Simulation summary

formula	method	remark	thermodynamic energy threshold E_thr at 0 K [eV]
gas-phase dissociative ionization e⁻ + TeMe(NHMe) → Te(NHMe) + CH3⁺ + 2 e⁻	B2GP-PLYP-D3(BJ)//ωB97X-D3(BJ)	not checked against measurements	11.83
the gas-phase dissociative ionization e⁻ + MoO2Cl(NH2) → MoOCl(NH2)⁺ + O + 2 e⁻	PBE0-D3(BJ)//ωB97X-D3(BJ)	not checked against measurements	14.32
dissociative electron attachment to gas-phase IrHF3 yielding H⁻ and IrF3	B2GP-PLYP-D3(BJ)//ωB97X-D3(BJ)	not checked against measurements	1.94
GeF(NH2)⁻ formation by electron attachment to gas-phase GeF2(NH2) with loss of a neutral fluorine atom	B2GP-PLYP-D3(BJ)//ωB97X-D3(BJ)	not checked against measurements	3.02